DFT results

When Zr5C2P3 (R-3m) is calculated with MACE-MPA-0 (machine-learned potential), the elastic constant C44 is 138.0 GPa, the Poisson's ratio (Hill average) is 0.232, the longitudinal speed of sound in a polycrystal is 7.166 km/s, the transverse speed of sound in a polycrystal is 4.235 km/s and the elastic Debye temperature is 554.7 K.
We ran EAM (force field) on the Pt-Cu compound PtCu<sub>5</sub> (P-3m1, trigonal) and found that its elastic constant C44 is 37.61 GPa, its Poisson's ratio (Hill average) is 0.364, its longitudinal speed of sound in a polycrystal is 4.069 km/s, its transverse speed of sound in a polycrystal is 1.883 km/s and its elastic Debye temperature is 274.5 K.
We ran PET-OMat-S (machine-learned potential) on BiRuAl2O6 (R3) and found that its elastic constant C44 is 65.39 GPa, its Poisson's ratio (Hill average) is 0.303, its longitudinal speed of sound in a polycrystal is 6.079 km/s, its transverse speed of sound in a polycrystal is 3.233 km/s and its elastic Debye temperature is 486.9 K.
When RuNi<sub>3</sub>Si<sub>8</sub> (ruthenium nickel silicide) (P4/mmm, tetragonal) is calculated with MACE-MPA-0 (machine-learned potential), the elastic constant C44 is 58.77 GPa.